Calculated properties

r2SCAN gives BaCuTeF [P4/nmm] a formation enthalpy of -2.14 eV atom⁻¹.